Calculated properties

Compound  Theory  Remark  Intrinsic activation energy of the surface step, from the adsorbed reactant [eV]  Transition-state energy relative to the gas-phase reactant [eV]
*NiCl$_2$ → *NiCl + *Cl on NiAl(100) (Al-terminated)  optB88-vdW//rev-vdW-DF2  the same calculation in rev-vdW-DF2 missed its lab check; it probably has a faster way to split  0.16  -5.39